At the PET-OMAD-S (machine-learned potential) level, KNaYScSe₄ (space group P2/m) shows a G_H of 24.35 GPa, a polycrystalline Young's modulus (Hill) of 60.86 GPa, a VRH Poisson's ratio of 0.250, a longitudinal sound speed in the polycrystalline material of 4.195 km/s, a transverse elastic wave velocity in the polycrystal of 2.423 km/s and a Debye temperature from elastic constants of 271.7 K.
At the rVV10 level, Mo₂TiS₃Se₃ (space group R3) shows a softest optical mode frequency at q = 0 (negative if unstable) of -70.61 cm^-1.